DFT results

[r2SCAN+rVV10] rhombohedral GeInSe (R-3m), temp. 600 K: lattice thermal conductivity = 5.0 W/(m K), isotopically pure lattice thermal conductivity = 5.1 W/(m K), lattice thermal conductivity in 100 nm grains = 3.3 W/(m K), lattice thermal diffusivity = 3.4 mm²/s, isochoric heat capacity = 1.50 MJ/(m³ K), heat capacity weighted anharmonic linewidth percent of frequency = 1.5